Simulation summary

r2SCAN meta-GGA predicts that CoSi$_2$ in Fm$\bar{3}$m (fluorite structure, (001)[110] shear, other stress components relaxed) (remark: past the first instability in r2SCAN) has a minimum eigenvalue of the acoustic tensor at 14% shear strain of -7.3 GPa.